NdRh3C (space group Pm-3m), electron carriers by r2SCAN + SOC (remark: The undoped crystal's own electrons and holes change the coefficient by 10 μV/K or more up to 10²¹ per cm³ at 300 K, up to 10²¹ at 600 K and up to 10²¹ at 900 K, and the second set's often at heavier doping and lower temperature too. Those values hang on the overlap, and on giving electrons and holes the same relaxation time. r2SCAN can close a real gap. In the DFT code and without spin-orbit coupling, HSE06 gives these bands no gap) → Seebeck coefficient at 900 K and a carrier concentration of 1e+18 cm⁻³ -13 μV K⁻¹, Seebeck coefficient at 900 K and a carrier concentration of 1e+19 cm⁻³ -13 μV K⁻¹, Seebeck coefficient at 900 K and a carrier concentration of 1e+20 cm⁻³ -14 μV K⁻¹, Seebeck coefficient at 900 K and a carrier concentration of 1e+21 cm⁻³ -20 μV K⁻¹
D023 Pd3In, electron carriers by r2SCAN + SOC (remark: The undoped crystal's own electrons and holes change the coefficient by 10 μV/K or more up to 10²¹ per cm³ at 300 K, up to 10²¹ at 600 K and up to 10²¹ at 900 K, and the second set's often at heavier doping and lower temperature too. Those values, of which some even have their sign reversed, hang on the overlap, and on giving electrons and holes the same relaxation time) → Seebeck coefficient at 900 K and a carrier concentration of 1e+18 cm⁻³ -12 μV K⁻¹, Seebeck coefficient at 900 K and a carrier concentration of 1e+19 cm⁻³ -12 μV K⁻¹, Seebeck coefficient at 900 K and a carrier concentration of 1e+20 cm⁻³ -13 μV K⁻¹, Seebeck coefficient at 900 K and a carrier concentration of 1e+21 cm⁻³ -22 μV K⁻¹
LaYO2Se (space group P21/m), p-type transport by r2SCAN + SOC → Seebeck coefficient at 900 K and a carrier concentration of 1e+18 cm⁻³ 683 μV K⁻¹, Seebeck coefficient at 900 K and a carrier concentration of 1e+19 cm⁻³ 485 μV K⁻¹, Seebeck coefficient at 900 K and a carrier concentration of 1e+20 cm⁻³ 289 μV K⁻¹, Seebeck coefficient at 900 K and a carrier concentration of 1e+21 cm⁻³ 114 μV K⁻¹
YCuHfS4 (space group Imma), electron carriers by r2SCAN + SOC (remark: The undoped crystal's own electrons and holes change the coefficient by 10 μV/K or more up to 10¹⁹ per cm³ at 600 K and up to 10¹⁹ at 900 K, and the second set's often at heavier doping and lower temperature too. Those values hang on the gap, and on giving electrons and holes the same relaxation time. r2SCAN usually makes a gap too narrow. HSE06 gives these bands a gap of 0.99 eV) → Seebeck coefficient at 900 K and a carrier concentration of 1e+18 cm⁻³ -98 μV K⁻¹, Seebeck coefficient at 900 K and a carrier concentration of 1e+19 cm⁻³ -161 μV K⁻¹, Seebeck coefficient at 900 K and a carrier concentration of 1e+20 cm⁻³ -139 μV K⁻¹
AgCuGa2Se4 (space group I-4), holes by HSE06 + SOC → Seebeck coefficient at 900 K and a carrier concentration of 1e+18 cm⁻³ 691 μV K⁻¹, Seebeck coefficient at 900 K and a carrier concentration of 1e+19 cm⁻³ 494 μV K⁻¹, Seebeck coefficient at 900 K and a carrier concentration of 1e+20 cm⁻³ 304 μV K⁻¹, Seebeck coefficient at 900 K and a carrier concentration of 1e+21 cm⁻³ 146 μV K⁻¹
yttrium oxyfluoride (YOF) (space group P21/c), electron carriers by HSE06 + SOC → Seebeck coefficient at 900 K and a carrier concentration of 1e+18 cm⁻³ -567 μV K⁻¹, Seebeck coefficient at 900 K and a carrier concentration of 1e+19 cm⁻³ -370 μV K⁻¹, Seebeck coefficient at 900 K and a carrier concentration of 1e+20 cm⁻³ -188 μV K⁻¹, Seebeck coefficient at 900 K and a carrier concentration of 1e+21 cm⁻³ -90 μV K⁻¹
Na3RhH6 (space group Pnma), p-type transport by r2SCAN + SOC (remark: The holes are so heavy that they may hop rather than move in bands, which the calculation assumes) → Seebeck coefficient at 900 K and a carrier concentration of 1e+18 cm⁻³ 927 μV K⁻¹, Seebeck coefficient at 900 K and a carrier concentration of 1e+19 cm⁻³ 731 μV K⁻¹, Seebeck coefficient at 900 K and a carrier concentration of 1e+20 cm⁻³ 533 μV K⁻¹, Seebeck coefficient at 900 K and a carrier concentration of 1e+21 cm⁻³ 338 μV K⁻¹
half-Heusler ScAuSn, p-type transport by r2SCAN + SOC (remark: The undoped crystal's own electrons and holes change the coefficient by 10 μV/K or more up to 10¹⁹ per cm³ at 300 K, up to 10²⁰ at 600 K and up to 10²⁰ at 900 K, and the second set's often at heavier doping and lower temperature too. Those values, of which some even have their sign reversed, hang on the gap, and on giving electrons and holes the same relaxation time. r2SCAN usually makes a gap too narrow. HSE06 gives these bands a gap of 0.17 eV) → Seebeck coefficient at 900 K and a carrier concentration of 1e+18 cm⁻³ -26 μV K⁻¹, Seebeck coefficient at 900 K and a carrier concentration of 1e+19 cm⁻³ -16 μV K⁻¹, Seebeck coefficient at 900 K and a carrier concentration of 1e+20 cm⁻³ 71 μV K⁻¹, Seebeck coefficient at 900 K and a carrier concentration of 1e+21 cm⁻³ 90 μV K⁻¹
BaP3 (space group P21/c), electrons by r2SCAN + SOC → Seebeck coefficient at 900 K and a carrier concentration of 1e+18 cm⁻³ -768 μV K⁻¹, Seebeck coefficient at 900 K and a carrier concentration of 1e+19 cm⁻³ -570 μV K⁻¹, Seebeck coefficient at 900 K and a carrier concentration of 1e+20 cm⁻³ -372 μV K⁻¹, Seebeck coefficient at 900 K and a carrier concentration of 1e+21 cm⁻³ -177 μV K⁻¹
BaPd(SeO3)2 (space group C2/c), electrons by r2SCAN + SOC → Seebeck coefficient at 900 K and a carrier concentration of 1e+18 cm⁻³ -797 μV K⁻¹, Seebeck coefficient at 900 K and a carrier concentration of 1e+19 cm⁻³ -598 μV K⁻¹, Seebeck coefficient at 900 K and a carrier concentration of 1e+20 cm⁻³ -400 μV K⁻¹, Seebeck coefficient at 900 K and a carrier concentration of 1e+21 cm⁻³ -196 μV K⁻¹
Cu(C4H4N2)(SCN) (space group P21), p-type transport by r2SCAN + SOC → Seebeck coefficient at 900 K and a carrier concentration of 1e+18 cm⁻³ 765 μV K⁻¹, Seebeck coefficient at 900 K and a carrier concentration of 1e+19 cm⁻³ 572 μV K⁻¹, Seebeck coefficient at 900 K and a carrier concentration of 1e+20 cm⁻³ 373 μV K⁻¹, Seebeck coefficient at 900 K and a carrier concentration of 1e+21 cm⁻³ 172 μV K⁻¹
Sr4N2S (space group Cmcm), p-type transport by r2SCAN + SOC (remark: The undoped crystal's own electrons and holes change the coefficient by 10 μV/K or more up to 10¹⁹ per cm³ at 900 K, and the second set's often at heavier doping and lower temperature too. Those values, of which some even have their sign reversed, hang on the gap, and on giving electrons and holes the same relaxation time. r2SCAN usually makes a gap too narrow. HSE06 gives these bands a gap of 1.32 eV) → Seebeck coefficient at 900 K and a carrier concentration of 1e+18 cm⁻³ -64 μV K⁻¹, Seebeck coefficient at 900 K and a carrier concentration of 1e+19 cm⁻³ 515 μV K⁻¹, Seebeck coefficient at 900 K and a carrier concentration of 1e+20 cm⁻³ 348 μV K⁻¹, Seebeck coefficient at 900 K and a carrier concentration of 1e+21 cm⁻³ 169 μV K⁻¹